DFT results

tetragonal BaMoO$_{4}$, (001) slab, 9.5 Å thick film | HISS | ionization potential: 8.7 eV
Mn-Ni-Sn compound MnNiSn (F$\bar{4}$3m, No. 216), (110) slab, 8.2 Å thick film | r2SCAN+rVV10 | net moment: 1.4 μB per atom
Cu$_{2}$GeS$_{3}$ (Imm2, No. 44), point defect Te$_\text{S}$ (next to 2 Cu and 2 Ge), 1 in every 15 substituted | DFT (r2SCAN) | density of states within about 0.4 eV of the Fermi level: 0.095 states/eV per atom
LaZnRhGe$_{2}$ (lanthanum zinc rhodium germanide) (I$\bar{4}$m2, No. 119), (100) slab, 6.2 Å thick film | BEEF-vdW | work function: 4.0 eV
Y$_{3}$Sc$_{2}$In$_{2}$N$_{7}$ (yttrium scandium indium nitride) (Imm2, No. 44), point defect Pb$_\text{In}$ (site 2 of 2), 1 in every 4 substituted | EV93 | theoretical widest gap near the Fermi level: 0.879 eV | theoretical gap between filled and empty levels: 0.000 eV
Ti-Ta-Sn compound TiTaSn, thin film exposing the (001) face, thickness of about 7 Å, with substitution of the outermost Sn by Pb | DFT (PBEsol) | mean distance to the nearest neighbour: 2.810 Å | height between the outermost atoms: 4.886 Å | distance from a replaced site to the nearest atom of the rest of the film: 2.818 Å
Mo$_{4}$Te$_{5}$Se$_{2}$S, freestanding sheet | WC (remark: doubtful) | ionization potential: 5.0 eV
LiSbS$_{2}$ (R$\bar{3}$, No. 148), point defect V$_\text{S}^{0}$ (6-fold site), supercell size: 48 atoms, reference: pure elements | PBEsol+D3(BJ) | defect formation energy: 2.0 eV
La2InGa (Fm-3m), (110) surface, 8.1 Å film | hybrid DFT (HSE06) | work function: 3.4 eV
Hf$_{4}$SSe$_{6}$Te (Cm, No. 8), freestanding sheet, 2 ML | vdW-DF2 | ionization potential: 5.5 eV
Pt2PdGe4 (R-3m), (11-20) surface, 7.9 Å film | DFT (r2SCAN) | density of states within about 0.2 eV of the Fermi level: 0.382 states/eV per atom
As$_{4}$O$_{2}$Se$_{3}$S (Cm, No. 8) | HSE06+D3 | density: 4.820 g/cm³ | mean distance to the nearest neighbour: 2.128 Å | lattice constant a: 10.93 Å | lattice constant b: 3.900 Å | lattice constant c: 9.938 Å | β of the conventional cell: 102.4 °
Zr3VIn2C2 (P3m1), (11-20) surface, 8.1 Å film | DFT (PBEsol) | density of states within about 0.2 eV of the Fermi level: 0.699 states/eV per atom
La5Si2Sb (Fmmm), neutral Sb-on-Si antisite (site 2 of 2), 32-atom cell | DFT (PBEsol) | density of states within about 0.4 eV of the Fermi level: 1.170 states/eV per atom
PdPt5B4 (C2) | BLYP (remark: doubtful: it includes the strain energy of another functional's geometry) | energy of mixing from Pt3B2 and Pd3B2 in the R-3c structure: -16.04 meV/atom
Ca-Zr-Zn compound CaZr$_{4}$Zn$_{5}$ (P4/mmm, No. 123) | r2SCAN+rVV10 | volume: 19 Å³ per atom